Calculated properties

| formula | system | theory | remark | Zn 2p BE shift vs. mean Zn BE of the defect-free film [eV] |
|---|---|---|---|---|
| low-density a-InGaZnO<sub>4</sub> model with ρ = 5.53 g·cm⁻³ | Zn atom (with a share of the trapped electrons; neighbours O at 1.97, 1.98 and 2.10 Å; nearest metal Ga at 2.34 Å; 3.58 Å from the defect) at interstitial H (charge -1; as a hydroxyl; nearest metals In at 2.5 Å, Ga at 2.6 Å, In at 2.8 Å, In at 2.8 Å and Zn at 2.9 Å) | LAK ΔSCF on r2SCAN geometries | not checked against measurements; a learned potential made the glass; it may ionize in a larger cell; metals trap two of the electrons, and in HSE06 such forms are almost never as stable as charge +1; without the cell's charged background, about 0.2 eV higher per unit of positive charge | -0.31 |